Sb2TlO4F (space group C2/m) was studied in GGA-PBEsol, where its mean Sb-site bond distance (CN = 8) equals 2.489 Å.